{"formula": "yttrium lanthanum indium oxide (Y₄LaIn₃O₁₂)", "sg": "P1̄, No. 2", "xc": "evGW0@r2SCAN", "theoretical E_gap [eV]": 4.47}
{"formula": "OsPt₆Ni intermetallic", "sg": "P4/mmm, No. 123", "xc": "MS0", "net spin moment [Bohr magnetons per atom]": 0.15}
{"formula": "Mg2BeZn2Te5", "sg": "I-4m2", "case": "-2.4% uniaxial strain along [110]", "xc": "GGA-PBEsol", "total energy per atom referenced to zero strain [meV atom⁻¹]": 1.882, "σ_uniaxial (tensile > 0) [GPa]": -0.794}
{"formula": "LaHgGa2Al4", "sg": "P4/mmm", "xc": "GGA-PBEsol", "density of electronic states g(E) within roughly 0.2 eV on either side of the Fermi level [states/eV per atom]": 0.341, "Hill shear modulus [GPa]": 39.32, "Young's modulus E in the Hill approximation [GPa]": 100.6, "elastic stiffness coefficient c11 [GPa]": 103.8, "elastic stiffness coefficient c12 [GPa]": 58.43, "elastic stiffness coefficient c13 [GPa]": 56.48}